* PbSn3Te4 [Pm-3m]: HSE06 calculated band gap 0.25 eV